Computed values

- Al3 N5 Sc2 (Imm2), S substituting for N (S$_{N}$) (next to 4 Al), 1 out of 25: HSE06 calculated max. energy gap near E$_{F}$ 3.701 eV, calculated HOMO-LUMO gap 0.000 eV
- MgCoF4 (Cmmm), under +1% of biaxial strain in the (001) plane ({001} on the underlying tetragonal axes): HSE06 (remark: doubtful) calculated max. energy gap near E$_{F}$ 4.932 eV
- In4Al2P3As3 (P3m1): HSE06 calculated max. energy gap near E$_{F}$ 1.413 eV, calculated HOMO-LUMO gap 1.413 eV
- Co2 Ni1 Rb2 S4 (Fmmm), neutral Ni-on-Co antisite defect (Ni$_{Co}$), cell size N$_{atoms}$ = 36: vdW-DF2 calculated max. energy gap near E$_{F}$ 0.219 eV, calculated HOMO-LUMO gap 0.219 eV
- Ca1 La2 O4 (Fd-3m), P substituting for O (P$_{O}$), 1 out of 16: HSE06 calculated max. energy gap near E$_{F}$ 1.901 eV, calculated HOMO-LUMO gap 1.472 eV, cell spin magnetic moment 1 μ_B, largest atomic spin magnetic moment 0.611 μ_B
- Ge1 Si6 Sn3 (Cm), Pb substituting for Sn (Pb$_{Sn}$) (site 1 of 3), 1 out of 9: GW (G0W0@r2SCAN) calculated max. energy gap near E$_{F}$ 0.564 eV, calculated HOMO-LUMO gap 0.564 eV
- pyrite platinum pernitride, Ga substituting for Pt (Ga$_{Pt}$), 1 out of 16: TASK calculated max. energy gap near E$_{F}$ 1.445 eV, calculated HOMO-LUMO gap 0.000 eV
- Cd2 S2 Te3 Zn3 (Cm): HSE12s calculated max. energy gap near E$_{F}$ 0.998 eV, calculated HOMO-LUMO gap 0.998 eV
- Br2 Cl2 Mn1 (P-1), neutral Mn vacancy defect (Vac$_{Mn}$), cell size N$_{atoms}$ = 30: CAM-B3LYP calculated max. energy gap near E$_{F}$ 3.861 eV, calculated HOMO-LUMO gap 3.861 eV, cell spin magnetic moment 15 μ_B, largest atomic spin magnetic moment 3.466 μ_B
- As1 In2 P1 (P1): HSE06 calculated max. energy gap near E$_{F}$ 0.832 eV, calculated HOMO-LUMO gap 0.832 eV
- TlCuHfS3 (Cmcm): CAM-B3LYP calculated max. energy gap near E$_{F}$ 4.386 eV, calculated HOMO-LUMO gap 4.386 eV
- Ga3Al5As8 (Pm): CAM-B3LYP calculated max. energy gap near E$_{F}$ 4.539 eV, calculated HOMO-LUMO gap 4.539 eV
- TaMoSe3Te, sheet: HSE06 calculated max. energy gap near E$_{F}$ 1.009 eV, calculated HOMO-LUMO gap 0.533 eV
- AsOF (Pna21): B3PW91 calculated max. energy gap near E$_{F}$ 5.819 eV, calculated HOMO-LUMO gap 5.819 eV
- Ca2 Ge1 Sn1 Te4 (P2/m), neutral Te-on-Ge antisite defect (Te$_{Ge}$), cell size N$_{atoms}$ = 32: HSE12 calculated max. energy gap near E$_{F}$ 1.123 eV, calculated HOMO-LUMO gap 1.123 eV
- chalcopyrite cadmium germanium phosphide: HSE06 calculated max. energy gap near E$_{F}$ 1.667 eV, calculated HOMO-LUMO gap 1.667 eV; vs expt.: band gap = 1.8 eV